Calculations on the band of the antisymmetric deformation of CH3 bonded to Hf (mixed with the bend of CH bonded to two C and Hf; 2 modes per cell) at the reacting site after the step O-H* + Hf(MeCp)2Me(OMe) → O-Hf(MeCp)Me(OMe)* + MeCpH on α-cristobalite SiO2(101) with a single-silanol density of 4.9 nm⁻² (computational cell 1.6 nm² in area) with PBEsol (remark: such values missed their lab check in r2SCAN+rVV10; the product may have lower forms) yield an intensity-weighted mean harmonic frequency of 1352 cm^-1.